Compound & Space group & Theory & Result \\
\hline
Al1 Ca1 In2 Pd4 & No. 166 & r2SCAN & absorption of a small sphere in water (400 to 700 nm) 32 μm²/μm³; absorption of a small sphere in water (700 to 1350 nm) 4.2 μm²/μm³ \\
Sn1 Te4 Ti1 & No. 10 & HSE06 & theoretical band gap with spin-orbit coupling 0.00 eV \\
Li1 O6 Pu1 Sr2 & No. 14 & r2SCAN & electron density of states mass 17 m_e; effective density of conduction states at 300 K 1.8e+21 per cm³; distance to the next conduction band of its spin 0.00 eV; hole mass 4.9 m_e; hole density of states mass 7.5 m_e; effective density of valence states at 300 K 5.2e+20 per cm³ \\
Al3 B4 Np1 O12 & No. 5 & r2SCAN & sizes of spin moments (with spin-orbit coupling, Np) 3.31 μB; net spin moment (with spin-orbit coupling) 3.88 μB per formula unit \\